When Sr8CaP6 (R-3) is calculated with r2SCAN+rVV10, the m*$_{DOS}$ (electrons) is 0.73 m_e, the effective density of states for electrons at T = 300 K is 1.6e+19 per cm³, the energy separation between the two lowest conduction bands is 0.28 eV, the valence-band hole effective mass is 0.51 m_e, the hole density-of-states effective mass is 0.76 m_e and the valence-band effective DOS at 300 K is 1.7e+19 per cm³.